Relaxed structures from a DFT study of these cases:
- a Ga vacancy with added 3 H near the interface of SiO2 on the polar faces of GaN
- a Ga vacancy near the interface of SiO2 on the polar faces of GaN

They can include metastable forms and reference structures, such as a clean host or a free molecule. Learned potentials proposed many of the starting structures, and made any amorphous part.

A periodic cell (Ga78H9N75O73Si33), relaxed in r2SCAN:
268
Lattice="11.4786 0 0 -0.4415 11.4701 0 0.483 -0.349 25.1699" pbc="T T T"
N 2.289 8.858 0.43
N 8.447 7.211 0.508
N 4.582 11.122 0.599
N 9.367 4.191 0.695
N 6.236 4.89 0.742
N 3.209 5.742 0.712
N 0.102 6.489 0.708
N 5.399 8.019 0.684
N 1.873 0.471 0.839
N 0.995 3.478 0.843
N 10.695 9.571 0.819
N 7.71 10.361 0.838
N 10.301 1.198 0.9
N 7.184 1.936 0.891
N 4.096 2.734 0.958
Ga 10.24 7.744 1.249
Ga 4.059 9.356 1.21
Ga 3.703 0.894 1.337
Ga 8.001 5.441 1.264
Ga 1.864 7.07 1.254
Ga 7.186 8.556 1.321
Ga 1.013 10.1 1.308
Ga 6.747 0.123 1.375
Ga 8.964 2.441 1.432
Ga 2.747 4.005 1.43
Ga 11.108 4.749 1.357
Ga 4.984 6.21 1.367
Ga 0.55 1.713 1.495
Ga 5.866 3.194 1.519
Ga 9.442 10.899 1.488
N 1.879 7.052 3.238
N 10.235 7.783 3.239
N 4.074 9.326 3.215
N 6.74 0.131 3.335
N 3.66 0.903 3.319
N 11.13 4.731 3.316
N 8.044 5.502 3.253
N 4.971 6.263 3.311
N 7.174 8.544 3.277
N 1.001 10.081 3.27
N 0.567 1.686 3.415
N 8.937 2.446 3.385
N 5.853 3.197 3.433
N 2.749 3.985 3.363
N 9.402 10.854 3.412
Ga 3.195 5.777 3.939
Ga 0.103 6.529 3.9
Ga 8.493 7.266 3.932
Ga 5.397 8.057 3.91
Ga 2.323 8.822 3.912
Ga 10.725 9.548 3.942
Ga 4.529 11.097 3.94
Ga 1.896 0.385 3.959
Ga 10.273 1.178 4.022
Ga 7.177 1.908 4.007
Ga 4.067 2.689 3.997
Ga 0.983 3.482 3.994
Ga 9.36 4.247 3.963
Ga 6.303 5.001 3.975
Ga 7.621 10.326 3.963
N 1.88 0.385 5.914
N 7.16 1.918 5.944
N 4.063 2.702 5.949
N 0.981 3.466 5.925
N 9.354 4.249 5.915
N 6.291 5.005 5.924
N 3.209 5.765 5.886
N 0.111 6.525 5.874
N 8.489 7.279 5.898
N 5.404 8.057 5.9
N 2.319 8.831 5.87
N 10.727 9.56 5.896
N 7.619 10.328 5.92
N 4.531 11.11 5.901
N 10.271 1.167 5.967
Ga 8.925 2.455 6.542
Ga 11.133 4.734 6.533
Ga 4.965 6.271 6.542
Ga 1.89 7.041 6.501
Ga 10.257 7.793 6.538
Ga 7.173 8.551 6.544
Ga 4.077 9.334 6.503
Ga 9.4 10.825 6.546
Ga 6.74 0.131 6.567
Ga 3.634 0.904 6.553
Ga 0.579 1.675 6.566
Ga 5.845 3.217 6.559
Ga 2.732 3.997 6.558
Ga 8.038 5.512 6.598
Ga 0.993 10.087 6.571
N 1.924 7.042 8.43
N 6.753 0.13 8.524
N 3.624 0.914 8.504
N 0.595 1.666 8.522
N 8.911 2.45 8.469
N 5.835 3.213 8.507
N 2.696 4 8.499
N 11.13 4.712 8.476
N 4.945 6.147 8.503
N 10.261 7.795 8.492
N 7.298 8.587 8.509
N 4.003 9.424 8.46
N 0.991 10.097 8.547
N 9.43 10.817 8.494
N 8.02 5.507 8.563
H 4.688 8.768 8.824
Ga 10.263 1.174 9.027
Ga 0.151 6.516 9.007
H 5.159 7.032 8.957
H 6.427 8.342 8.974
Ga 7.158 1.94 9.144
Ga 4.035 2.731 9.078
Ga 9.366 4.214 9.139
Ga 1.893 0.397 9.235
Ga 0.959 3.45 9.197
Ga 3.164 5.745 9.21
Ga 8.538 7.259 9.236
Ga 2.278 8.793 9.16
Ga 10.732 9.545 9.22
Ga 7.687 10.378 9.199
Ga 4.532 11.179 9.152
Ga 6.277 4.944 9.277
N 10.227 1.173 10.903
N 0.227 6.517 10.87
N 3.983 2.751 10.961
N 7.122 1.943 11.09
N 9.354 4.2 11.074
N 3.228 5.755 11.121
N 2.385 8.794 11.081
N 7.74 10.356 11.13
N 4.532 11.133 11.11
N 0.896 3.422 11.216
N 8.516 7.263 11.195
N 1.925 0.401 11.288
N 6.217 4.941 11.269
N 10.796 9.483 11.257
N 5.497 8.035 11.418
Ga 4.175 9.285 11.496
Ga 11.105 4.838 11.612
Ga 6.793 0.141 11.715
Ga 3.749 1.032 11.748
Ga 0.427 1.564 11.72
Ga 8.918 2.41 11.676
Ga 5.717 3.11 11.746
Ga 10.354 7.591 11.689
Ga 9.534 10.896 11.704
Ga 2.716 3.993 11.815
Ga 8.015 5.445 11.787
Ga 1.902 7.001 11.793
Ga 7.245 8.602 11.937
Ga 1.113 10.023 11.919
Ga 4.927 6.29 12.002
O 10.642 6.036 13.066
O 10.96 0.331 13.201
O 4.888 2.035 13.218
H 2.7 3.919 13.338
H 1.675 6.945 13.299
O 8.958 2.017 13.445
O 6.672 -0.167 13.459
O 8.196 5.296 13.574
O 7.531 8.973 13.713
O 1.488 9.762 13.665
O 4.789 6.239 13.84
Si 9.834 0.95 14.274
Si 9.616 5.579 14.257
Si 7.112 10.368 14.427
Si 4.976 2.421 14.822
O 8.507 11.167 14.803
O 6.091 3.618 14.879
O 3.206 8.067 14.885
Si 2.412 9.477 14.941
O 10.156 4.259 14.991
O 3.56 10.636 14.971
Si 3.935 6.644 15.143
O 3.532 2.929 15.341
O 9.635 6.834 15.281
O 2.783 5.5 15.384
O 10.602 1.691 15.485
O 0.996 3.493 15.71
O 6.121 10.233 15.722
O 5.441 1.193 15.753
Si 10.907 3.212 15.961
Si 2.503 4.017 15.96
O 7.381 5.841 16.037
Si 4.755 11.071 15.984
Si 6.795 4.311 16.168
O 1.554 9.527 16.301
Si 8.53 6.945 16.444
O 4.788 6.783 16.559
O 7.923 3.298 16.719
O 8.197 8.522 16.668
O 10.516 9.867 16.861
O 5.636 4.437 17.302
O 10.366 3.353 17.499
O 2.65 4.071 17.547
Si 0.511 9.577 17.506
Si 9.035 9.649 17.495
O 4.248 10.797 17.496
O 8.127 10.974 17.693
Si 5.281 5.926 17.865
O 9.129 6.465 17.87
Si 8.833 3.203 18.066
O 0.528 8.158 18.311
O 0.937 10.783 18.526
O 6.613 6.425 18.695
O 8.583 1.819 18.844
Si 2.761 4.854 18.936
O 4.079 5.804 18.934
Si 4.889 -0.181 19.025
Si 8.022 0.314 19.004
O 9.384 9.186 19.016
O 8.368 4.362 19.11
Si 8.148 5.971 19.068
O 6.431 0.27 19.156
O 1.47 5.794 19.202
O 4.002 1.157 19.282
Si 1.003 7.291 19.598
O 2.908 3.658 19.992
O 4.037 10.044 20.01
Si 1.208 -0.145 20.052
O 2.28 8.039 20.246
O 1.651 1.396 20.274
Si 3.131 2.094 20.29
O 8.159 11.072 20.35
Si 9.444 10.099 20.362
O 8.61 6.629 20.462
O 10.707 11.1 20.47
O 11.247 7.122 20.659
Si 2.879 9.374 20.94
O 1.689 10.463 21.056
Si 9.785 7.363 21.301
O 9.505 8.95 21.485
O 3.958 2.181 21.673
O 5.351 0.03 22.328
O 3.248 8.935 22.471
Si 4.833 1.466 22.804
O 9.669 6.751 22.827
O 5.733 8.954 23.4
O 4.912 4.462 23.503
O 11.059 4.58 23.535
O 1.118 7.646 23.498
O 6.046 2.231 23.574
O 9.766 2.225 23.613
O 8.357 4.414 23.626
O 2.319 5.041 23.555
O 1.114 1.192 23.72
O 6.972 6.559 23.65
O 7.783 -0.248 23.8
O 4.274 6.905 23.793
O 8.318 8.634 23.823
Si 2.281 8.703 23.771
Ga 5.596 10.693 23.775
O 9.908 10.652 23.82
O 3.697 1.021 23.947
Ga 0.751 5.897 23.914
Si 8.527 7.049 23.935
O 1.625 10.198 23.867
Si 9.784 3.765 24.039
Ga 6.598 4.001 23.96
Ga 10.849 0.894 24.095
Si 3.769 5.379 24.083
Si 5.732 7.554 24.081
Si 2.302 0.278 24.248
Si 8.441 10.168 24.236
H 7.638 1.557 25.034
H 1.487 3.076 24.989
H 11.121 9.343 24.972
H 4.661 2.414 25.113

A periodic cell (Ga78H9N75O73Si33, charge +1, net moment 1 μB), relaxed in r2SCAN:
268
Lattice="11.4786 0 0 -0.4415 11.4701 0 0.483 -0.349 25.1699" pbc="T T T"
N 2.296 8.859 0.426
N 8.454 7.211 0.505
N 4.589 11.123 0.593
N 9.376 4.191 0.693
N 6.244 4.891 0.739
N 3.217 5.744 0.707
N 0.11 6.489 0.703
N 5.406 8.021 0.677
N 1.879 0.472 0.839
N 1.003 3.479 0.84
N 10.702 9.572 0.815
N 7.718 10.364 0.838
N 10.309 1.199 0.898
N 7.192 1.938 0.888
N 4.104 2.735 0.956
Ga 1.871 7.071 1.242
Ga 10.248 7.744 1.237
Ga 4.065 9.358 1.197
Ga 3.711 0.895 1.325
Ga 11.116 4.749 1.348
Ga 8.01 5.44 1.251
Ga 7.194 8.558 1.309
Ga 1.02 10.101 1.3
Ga 6.754 0.125 1.363
Ga 8.972 2.441 1.425
Ga 2.755 4.006 1.421
Ga 4.991 6.212 1.355
Ga 0.557 1.714 1.489
Ga 5.874 3.195 1.512
Ga 9.452 10.9 1.48
N 8.055 5.502 3.246
N 1.886 7.054 3.232
N 10.246 7.785 3.234
N 4.081 9.329 3.211
N 6.746 0.134 3.33
N 3.667 0.905 3.317
N 11.139 4.732 3.313
N 4.978 6.265 3.305
N 7.184 8.546 3.272
N 1.009 10.083 3.268
N 0.575 1.688 3.414
N 8.945 2.446 3.384
N 5.86 3.199 3.431
N 2.757 3.986 3.359
N 9.413 10.856 3.408
Ga 1.904 0.387 3.948
Ga 3.201 5.78 3.92
Ga 0.111 6.53 3.888
Ga 8.505 7.265 3.913
Ga 5.405 8.06 3.889
Ga 2.329 8.823 3.899
Ga 10.733 9.549 3.931
Ga 7.63 10.331 3.944
Ga 4.536 11.1 3.928
Ga 10.282 1.18 4.013
Ga 7.184 1.91 3.998
Ga 4.074 2.691 3.987
Ga 0.992 3.484 3.985
Ga 9.369 4.247 3.952
Ga 6.313 5.003 3.956
N 1.889 0.387 5.912
N 7.167 1.921 5.944
N 4.071 2.705 5.949
N 0.992 3.468 5.924
N 9.364 4.249 5.912
N 6.304 5.007 5.912
N 3.214 5.77 5.875
N 0.12 6.525 5.872
N 8.505 7.275 5.884
N 5.417 8.065 5.892
N 2.325 8.832 5.867
N 10.735 9.562 5.894
N 7.629 10.336 5.909
N 4.539 11.111 5.9
N 10.28 1.169 5.967
Ga 3.643 0.905 6.542
Ga 8.934 2.456 6.53
Ga 5.853 3.224 6.545
Ga 2.743 4.003 6.546
Ga 11.141 4.735 6.521
Ga 4.974 6.278 6.504
Ga 1.897 7.043 6.49
Ga 10.268 7.793 6.524
Ga 7.197 8.555 6.502
Ga 4.081 9.336 6.484
Ga 9.408 10.826 6.534
Ga 6.748 0.133 6.552
Ga 0.589 1.678 6.555
Ga 8.05 5.513 6.582
Ga 1 10.089 6.559
N 1.926 7.044 8.43
N 6.758 0.129 8.524
N 3.638 0.903 8.504
N 0.604 1.668 8.519
N 8.917 2.449 8.465
N 5.842 3.228 8.505
N 2.708 4.008 8.499
N 11.136 4.712 8.473
N 4.934 6.071 8.451
N 10.267 7.796 8.488
N 7.293 8.57 8.481
N 4.017 9.392 8.465
N 0.996 10.099 8.548
N 9.423 10.809 8.494
N 8.033 5.508 8.562
H 4.671 8.664 8.741
H 6.378 8.251 8.782
Ga 10.268 1.171 9.014
Ga 0.154 6.512 8.999
Ga 7.168 1.942 9.134
Ga 4.043 2.729 9.067
Ga 9.375 4.211 9.131
Ga 2.276 8.791 9.148
Ga 4.544 11.161 9.136
Ga 1.9 0.4 9.228
Ga 0.963 3.454 9.189
Ga 3.176 5.768 9.207
Ga 8.548 7.258 9.214
Ga 10.734 9.544 9.208
Ga 7.678 10.363 9.187
Ga 6.295 4.967 9.277
H 5.562 7.855 10.502
N 10.233 1.176 10.893
N 0.233 6.514 10.866
N 3.988 2.754 10.953
N 7.126 1.94 11.084
N 9.357 4.201 11.071
N 3.236 5.764 11.127
N 2.38 8.789 11.088
N 7.742 10.348 11.132
N 4.539 11.139 11.113
N 0.898 3.424 11.216
N 8.512 7.265 11.187
N 1.93 0.402 11.289
N 6.218 4.947 11.28
N 10.792 9.479 11.255
N 5.49 8.029 11.508
Ga 4.104 9.356 11.536
Ga 11.105 4.838 11.614
Ga 6.806 0.149 11.725
Ga 0.43 1.567 11.717
Ga 8.925 2.41 11.67
Ga 5.722 3.098 11.742
Ga 10.363 7.585 11.689
Ga 9.545 10.907 11.693
Ga 3.745 1.046 11.757
Ga 2.711 3.983 11.805
Ga 8.026 5.44 11.791
Ga 1.892 6.993 11.803
Ga 1.092 10.033 11.924
Ga 7.341 8.62 11.981
Ga 4.896 6.183 12.083
O 10.628 6.052 13.057
O 10.958 0.329 13.193
O 4.891 2.03 13.212
H 2.741 3.949 13.329
H 1.678 6.938 13.31
O 8.928 1.986 13.43
O 6.189 11.231 13.447
O 8.189 5.31 13.576
O 1.505 9.762 13.654
O 7.48 8.927 13.758
O 4.81 6.28 13.885
Si 9.823 0.939 14.267
Si 9.613 5.583 14.261
Si 7.088 10.348 14.451
Si 4.97 2.428 14.822
O 8.494 11.145 14.772
O 6.077 3.631 14.869
O 3.195 8.074 14.888
O 10.164 4.247 14.954
Si 2.405 9.488 14.952
O 3.562 10.64 14.964
Si 3.921 6.656 15.185
O 3.52 2.929 15.324
O 9.635 6.828 15.29
O 2.781 5.497 15.381
O 10.587 1.687 15.471
O 5.441 1.198 15.745
O 0.991 3.489 15.707
O 6.107 10.24 15.746
Si 10.9 3.209 15.951
Si 2.497 4.013 15.966
O 7.369 5.852 16.03
Si 4.739 11.082 15.998
Si 6.783 4.322 16.165
O 1.541 9.548 16.3
Si 8.523 6.947 16.45
O 4.767 6.798 16.593
O 7.912 3.306 16.707
O 8.192 8.525 16.661
O 10.507 9.869 16.855
O 5.62 4.445 17.293
O 10.352 3.358 17.481
O 2.655 4.068 17.548
Si 0.5 9.587 17.512
Si 9.03 9.649 17.496
O 4.213 10.815 17.498
O 8.12 10.974 17.683
Si 5.271 5.923 17.89
O 9.118 6.466 17.873
Si 8.821 3.204 18.057
O 0.528 8.164 18.304
O 0.919 10.793 18.528
O 6.608 6.42 18.704
O 8.575 1.817 18.828
Si 2.747 4.849 18.945
Si 4.874 -0.171 19.032
Si 8.012 0.313 18.994
O 4.072 5.789 18.956
O 9.38 9.187 19.015
O 6.42 0.273 19.135
O 8.36 4.359 19.105
Si 8.144 5.968 19.075
O 1.458 5.796 19.185
O 3.992 1.167 19.294
Si 1 7.294 19.592
O 2.876 3.655 20.001
O 4.027 10.049 20.008
Si 1.193 -0.148 20.061
O 2.284 8.031 20.238
O 1.642 1.389 20.296
Si 3.116 2.095 20.306
O 8.143 11.07 20.34
Si 9.431 10.1 20.363
O 8.611 6.622 20.466
O 10.691 11.102 20.476
O 11.246 7.131 20.654
Si 2.873 9.369 20.936
O 1.672 10.445 21.054
Si 9.785 7.365 21.301
O 9.49 8.95 21.483
O 3.952 2.192 21.684
O 5.362 0.042 22.314
O 3.25 8.937 22.465
Si 4.837 1.472 22.803
O 9.678 6.753 22.827
O 5.737 8.957 23.392
O 4.922 4.468 23.496
O 11.068 4.576 23.531
O 1.122 7.645 23.496
O 6.048 2.234 23.579
O 9.767 2.222 23.614
O 8.366 4.419 23.627
O 2.325 5.039 23.552
O 6.977 6.559 23.645
O 1.123 1.195 23.721
O 7.79 -0.246 23.8
O 4.277 6.909 23.79
O 8.321 8.633 23.828
Si 2.285 8.703 23.765
Ga 5.605 10.696 23.758
O 9.917 10.65 23.821
O 3.709 1.011 23.95
Ga 0.757 5.896 23.904
Si 8.532 7.047 23.931
O 1.627 10.197 23.869
Si 9.791 3.764 24.034
Ga 6.606 4.005 23.951
Ga 10.857 0.894 24.087
Si 3.776 5.381 24.074
Si 5.737 7.556 24.071
Si 2.308 0.276 24.245
Si 8.448 10.169 24.233
H 7.647 1.561 25.031
H 1.494 3.076 24.985
H 11.129 9.345 24.968
H 4.674 2.416 25.11

A periodic cell (Ga78H9N75O73Si33, charge +1, net moment 1 μB), relaxed in r2SCAN:
268
Lattice="11.4786 0 0 -0.4415 11.4701 0 0.483 -0.349 25.1699" pbc="T T T"
N 2.296 8.859 0.426
N 8.454 7.211 0.505
N 4.589 11.123 0.593
N 9.377 4.191 0.693
N 6.244 4.892 0.739
N 3.217 5.744 0.707
N 0.11 6.489 0.703
N 5.406 8.021 0.677
N 1.88 0.472 0.839
N 1.003 3.479 0.84
N 10.703 9.572 0.815
N 7.718 10.364 0.838
N 10.309 1.199 0.898
N 7.193 1.938 0.888
N 4.104 2.736 0.956
Ga 1.872 7.072 1.242
Ga 10.249 7.744 1.237
Ga 4.066 9.358 1.197
Ga 3.711 0.895 1.326
Ga 11.116 4.75 1.348
Ga 8.01 5.44 1.251
Ga 7.194 8.558 1.309
Ga 1.021 10.101 1.3
Ga 6.754 0.125 1.363
Ga 8.972 2.441 1.425
Ga 2.756 4.007 1.421
Ga 4.992 6.212 1.355
Ga 0.558 1.715 1.489
Ga 5.874 3.196 1.512
Ga 9.452 10.9 1.479
N 8.055 5.502 3.246
N 1.887 7.054 3.232
N 10.246 7.785 3.234
N 4.081 9.329 3.211
N 6.746 0.134 3.33
N 3.668 0.906 3.317
N 11.139 4.732 3.313
N 4.979 6.265 3.305
N 7.184 8.546 3.272
N 1.009 10.083 3.267
N 0.576 1.688 3.414
N 8.945 2.446 3.384
N 5.86 3.199 3.431
N 2.758 3.986 3.359
N 9.413 10.857 3.408
Ga 1.904 0.387 3.948
Ga 3.201 5.78 3.92
Ga 0.112 6.53 3.888
Ga 8.505 7.265 3.913
Ga 5.405 8.061 3.889
Ga 2.33 8.824 3.899
Ga 10.733 9.549 3.931
Ga 7.63 10.331 3.944
Ga 4.536 11.1 3.927
Ga 10.282 1.18 4.013
Ga 7.184 1.91 3.998
Ga 4.075 2.691 3.987
Ga 0.992 3.484 3.985
Ga 9.369 4.248 3.952
Ga 6.313 5.003 3.956
N 1.889 0.387 5.912
N 7.167 1.921 5.944
N 4.071 2.706 5.949
N 0.992 3.468 5.924
N 9.364 4.249 5.912
N 6.305 5.007 5.912
N 3.214 5.77 5.875
N 0.12 6.525 5.872
N 8.506 7.275 5.884
N 5.417 8.065 5.892
N 2.325 8.832 5.867
N 10.735 9.562 5.894
N 7.63 10.336 5.909
N 4.539 11.111 5.9
N 10.28 1.169 5.967
Ga 3.643 0.906 6.542
Ga 8.934 2.456 6.53
Ga 5.853 3.224 6.545
Ga 2.743 4.003 6.546
Ga 11.142 4.735 6.521
Ga 4.975 6.279 6.505
Ga 1.897 7.043 6.49
Ga 10.269 7.793 6.524
Ga 7.198 8.555 6.502
Ga 4.081 9.336 6.484
Ga 9.408 10.827 6.534
Ga 6.748 0.133 6.552
Ga 0.589 1.678 6.555
Ga 8.05 5.513 6.582
Ga 1 10.089 6.558
N 1.926 7.044 8.43
N 6.758 0.13 8.523
N 3.638 0.904 8.504
N 0.604 1.668 8.519
N 8.917 2.449 8.465
N 5.842 3.229 8.505
N 2.708 4.008 8.499
N 11.137 4.712 8.473
N 4.934 6.072 8.451
N 10.267 7.796 8.488
N 7.293 8.571 8.481
N 4.017 9.392 8.465
N 0.997 10.099 8.548
N 9.424 10.809 8.493
N 8.033 5.508 8.562
H 4.672 8.665 8.742
H 6.378 8.252 8.781
Ga 10.268 1.171 9.014
Ga 0.155 6.513 8.999
Ga 7.168 1.942 9.134
Ga 4.043 2.73 9.067
Ga 9.375 4.211 9.13
Ga 2.276 8.791 9.148
Ga 4.545 11.161 9.136
Ga 1.9 0.4 9.228
Ga 0.963 3.454 9.189
Ga 3.176 5.768 9.207
Ga 8.548 7.258 9.214
Ga 10.734 9.545 9.208
Ga 7.678 10.364 9.187
Ga 6.295 4.968 9.277
H 5.561 7.855 10.502
N 10.233 1.177 10.893
N 0.233 6.514 10.866
N 3.988 2.754 10.953
N 7.126 1.94 11.084
N 9.356 4.201 11.071
N 3.236 5.764 11.128
N 2.38 8.789 11.088
N 7.742 10.348 11.132
N 4.539 11.14 11.113
N 0.897 3.424 11.216
N 8.512 7.265 11.187
N 1.93 0.403 11.289
N 6.218 4.947 11.28
N 10.792 9.479 11.255
N 5.49 8.03 11.508
Ga 4.104 9.356 11.536
Ga 11.105 4.838 11.614
Ga 6.806 0.149 11.724
Ga 0.43 1.567 11.717
Ga 8.925 2.41 11.67
Ga 5.722 3.098 11.742
Ga 10.363 7.585 11.689
Ga 9.545 10.907 11.693
Ga 3.745 1.046 11.757
Ga 2.711 3.983 11.805
Ga 8.026 5.44 11.791
Ga 1.892 6.993 11.803
Ga 1.092 10.034 11.924
Ga 7.341 8.62 11.981
Ga 4.896 6.183 12.083
O 10.628 6.052 13.057
O 10.957 0.329 13.193
O 4.891 2.029 13.212
H 2.74 3.949 13.33
H 1.678 6.939 13.31
O 8.928 1.986 13.43
O 6.189 11.231 13.447
O 8.189 5.31 13.576
O 1.505 9.761 13.654
O 7.481 8.927 13.758
O 4.81 6.281 13.885
Si 9.822 0.939 14.267
Si 9.613 5.583 14.261
Si 7.088 10.348 14.451
Si 4.969 2.427 14.822
O 8.494 11.144 14.772
O 6.077 3.631 14.869
O 3.194 8.073 14.89
O 10.163 4.247 14.954
Si 2.405 9.488 14.953
O 3.561 10.64 14.963
Si 3.92 6.656 15.186
O 3.519 2.929 15.324
O 9.634 6.828 15.29
O 2.781 5.497 15.38
O 10.587 1.687 15.471
O 5.441 1.198 15.744
O 0.99 3.489 15.707
O 6.107 10.239 15.745
Si 10.9 3.209 15.951
Si 2.496 4.013 15.966
O 7.369 5.852 16.03
Si 4.739 11.082 15.997
Si 6.782 4.322 16.165
O 1.54 9.549 16.299
Si 8.522 6.947 16.45
O 4.766 6.797 16.593
O 7.912 3.306 16.707
O 8.191 8.525 16.661
O 10.506 9.869 16.855
O 5.62 4.445 17.293
O 10.352 3.358 17.481
O 2.654 4.068 17.548
Si 0.499 9.588 17.512
Si 9.029 9.649 17.497
O 4.213 10.814 17.497
O 8.119 10.974 17.683
Si 5.271 5.923 17.89
O 9.118 6.466 17.873
Si 8.821 3.203 18.058
O 0.527 8.164 18.304
O 0.918 10.793 18.529
O 6.607 6.42 18.705
O 8.574 1.816 18.828
Si 2.746 4.848 18.945
Si 4.873 -0.171 19.031
Si 8.01 0.313 18.995
O 4.072 5.788 18.956
O 9.378 9.187 19.015
O 6.419 0.273 19.136
O 8.36 4.359 19.105
Si 8.144 5.967 19.075
O 1.457 5.796 19.184
O 3.991 1.167 19.293
Si 0.999 7.293 19.591
O 2.874 3.654 20.001
O 4.026 10.05 20.008
Si 1.192 -0.149 20.062
O 2.284 8.031 20.236
O 1.642 1.388 20.297
Si 3.115 2.095 20.306
O 8.142 11.07 20.341
Si 9.43 10.1 20.363
O 8.611 6.622 20.466
O 10.69 11.101 20.476
O 11.245 7.132 20.653
Si 2.872 9.368 20.935
O 1.67 10.443 21.054
Si 9.785 7.365 21.3
O 9.489 8.95 21.483
O 3.953 2.192 21.683
O 5.36 0.041 22.315
O 3.25 8.935 22.465
Si 4.838 1.472 22.803
O 9.678 6.753 22.827
O 5.737 8.957 23.392
O 4.921 4.467 23.497
O 11.068 4.576 23.531
O 1.121 7.646 23.496
O 6.05 2.234 23.578
O 9.767 2.222 23.614
O 8.366 4.42 23.627
O 2.325 5.04 23.552
O 6.977 6.559 23.645
O 1.123 1.196 23.721
O 7.79 -0.246 23.8
O 4.278 6.909 23.79
O 8.32 8.633 23.828
Si 2.285 8.703 23.765
Ga 5.604 10.696 23.758
O 9.917 10.65 23.82
O 3.709 1.013 23.95
Ga 0.758 5.896 23.904
Si 8.532 7.047 23.931
O 1.629 10.197 23.868
Si 9.791 3.764 24.034
Ga 6.606 4.004 23.951
Ga 10.857 0.894 24.086
Si 3.776 5.381 24.075
Si 5.738 7.557 24.071
Si 2.309 0.277 24.245
Si 8.448 10.169 24.233
H 7.647 1.561 25.031
H 1.494 3.076 24.986
H 11.129 9.345 24.968
H 4.674 2.416 25.111
